Simulation summary

At the r²SCAN level, a Ga atom (bonded to 5 O; to 4 O without the defect; 3.74 Å from the defect) at interstitial H (charge -1; as a hydroxyl; nearest metals In at 2.5 Å, In at 2.5 Å, In at 2.6 Å, In at 2.8 Å and Ga at 3.0 Å) in amorphous In-Ga oxide (In:Ga = 1:1) (remark: such values missed their lab check; a learned potential made the glass; metals trap two of the electrons, and in HSE06 such forms are almost never as stable as charge +1; includes a lasting rearrangement of the glass) shows a C_Q(⁷¹Ga) of 16.2 MHz and an asymmetry parameter of the nuclear quadrupole interaction of 0.66. According to r2SCAN-D4//ωB97X-D3(BJ), the protonolysis reaction MoCl2I3(g) + HI(g) → MoClI4(g) + HCl(g) (remark: the same calculation in ωB97M-V missed its lab check on transition metals' reaction enthalpies) has a reaction enthalpy ΔH_r (298 K) of -3.0 kJ/mol. According to ωB97X-D3(BJ), gaseous Ir(N(CH3)2)(CO)3 has a net dipole moment of 1.33 D. At the PBEsol ΔSCF on r2SCAN+rVV10 geometries level, an N atom (in C8H23N4Ta; bonded to 2 C and Ta; accepting an H bond from O; one of 3 alike) of the adsorbed product of the step O-Ta(NMe2)4* + H → O-Ta(NMe2)3(NMeCH2)* + H2 (earlier: Ta(NMe2)5 binds at O-H and loses NMe2 as HNMe2) on α-cristobalite SiO2 (101) with silanol number α_OH = 4.9 nm⁻² (single silanols) (adsorbate coverage of 0.61 per nm²) (remark: its lab check passed, but had no case like this; the product may have lower forms) shows a N 1s binding energy (referenced to the vacuum level of the adsorbate-free surface, calibrated to one measured line) of 403.68 eV.